Calculated properties

When Pa2RhC2 (I4/mmm) is calculated with r2SCAN, the Drude plasma frequency is 3.83 eV, the root-mean-square Fermi velocity is 4.09 ×10⁵ m/s, the ρλ is 15.0 ×10⁻¹⁶ Ω m², the minimum unscreened plasma frequency is 1.85 eV, the maximum plasma frequency is 4.50 eV and the product of resistivity and electron mean free path along the most favourable axis is 11.1 ×10⁻¹⁶ Ω m². We ran r2SCAN on MgCu6Al8 (R-3) and found that its Drude plasma frequency is 5.20 eV, its root-mean-square Fermi velocity is 7.88 ×10⁵ m/s, its ρλ is 15.8 ×10⁻¹⁶ Ω m², its minimum unscreened plasma frequency is 5.17 eV, its maximum plasma frequency is 5.22 eV and its product of resistivity and electron mean free path along the most favourable axis is 14.8 ×10⁻¹⁶ Ω m².